Q: What does PBEsol+DMFT give for AlF5V [#71]?
A: The maximum PM-phase persistent d-shell moment is 2.982 μB and the highest instantaneous on-site magnetic moment of the d electrons is 3.002 μB.